Al2HgZn3Ba2Ge2 in No. 5 | SG4 (remark: doubtful: it includes the strain energy of another functional's geometry) | enthalpy of formation: -0.4 eV per atom
Tl2ReBr6 in C2/m, sheet, 1 layer | r²SCAN+rVV10 (remark: not the ground state) | enthalpy of formation: -0.8 eV per atom
Al2ScAg3O6 in No. 12 | BEEF-vdW | enthalpy of formation: -2.1 eV per atom
Sn5Ti3O16 in No. 5 | PBEsol | enthalpy of formation: -2.3 eV per atom